First-principles data

formula & symmetry & case & method & remark & result \\
\hline
wurtzite GaN & - & (F(N)–V(Ga)) defect complex, charge 0, spin 1/2, about C1 symmetry, nucleus: Ga with 4 N at 1.94 to 1.95 Å, 4.74 Å from the atom with the most spin & HSE06 & - & quadrupole coupling eQVzz/h of ⁶⁹Ga 1.41 MHz; field-gradient asymmetry η 0.41; net spin on the atom (in its Voronoi cell) 0.003 electrons; net p spin on the atom (in its PAW sphere) 0.002 electrons; net d spin on the atom (in its PAW sphere) 0.001 electrons \\
β-Ga2O3 & C2/m & interstitial O, charge -1, spin 1/2, about Ci symmetry, nucleus: Ga with 4 O at 1.81 to 1.86 Å, 6.06 Å from the atom with the most spin, mean of 2 alike & r²SCAN on HSE06 geometries & this charge is never the stable one & quadrupole coupling eQVzz/h of ⁶⁹Ga 16.1 MHz; net spin on the atom (in its Voronoi cell) 0.001 electrons \\